DFT results

| crystal | symmetry | case | method | remark | highest Γ-point phonon frequency [cm^-1] |
|---|---|---|---|---|---|
| YScGa2N4 | #12 | - | PBEsol | without LO-TO splitting | 629 |
| AgGaSSe | #24 | - | r2SCAN | without LO-TO splitting | 343 |
| CrIrTe | #63 | +2.4% shear strain between [010] and [001] | rVV10 | without LO-TO splitting | 323 |
| Zn4Se3Te | P3m1 | - | Stillinger-Weber (force field) | without LO-TO splitting | 327 |
| IrSn2 | #225 | - | PBEsol | without LO-TO splitting | 152 |
| SrLa2HfO6 | R3 | - | r2SCAN | without LO-TO splitting | 637 |
| NaBrF2 | #194 | - | r2SCAN | without LO-TO splitting | 519 |
| Al2S2ClBr | Cm | - | rVV10 | without LO-TO splitting | 532 |